V-Ir-Zn compound VIr₂Zn in P4/mmm, #123, +2% (001) biaxial strain, out-of-plane dimension fixed by AM05 -> density of states within about 0.2 eV of the Fermi level 0.776 states/eV per atom, mean Fermi velocity 4.821 10⁵ m/s, energy relative to the unstrained cell 17.68 meV/atom, mean in-plane stress, positive in tension 10.24 GPa